First-principles data

PET-MAD-S 1.6+D3(BJ) (machine-learned potential) gives NaAu2AlF6 in R-3 a wavenumber of the lowest-lying optical phonon at the Brillouin zone centre (negative if imaginary) of -38.94 cm-1.
LDA gives BiRhBr6 in C2 a wavenumber of the lowest-lying optical phonon at the Brillouin zone centre (negative if imaginary) of -25.88 cm-1.
MACE-MPA-0 (machine-learned potential) gives MgCd2ZnO4 in R3m (+3.6% shear deformation between [0001] and [11-20]) a wavenumber of the lowest-lying optical phonon at the Brillouin zone centre (negative if imaginary) of 29.64 cm-1.
r2SCAN predicts that Ca2AgMg in Amm2 has a wavenumber of the lowest-lying optical phonon at the Brillouin zone centre (negative if imaginary) of 84.37 cm-1.